Simulation summary

Crystal, Space group, Functional, Bulk modulus [GPa]
CsCa₂La₂BiFe₂TiO₁₂, P1̄, DFT-r2SCAN, 48
intermetallic Ti₃Co₂, P4/mmm, DFT-r2SCAN, 145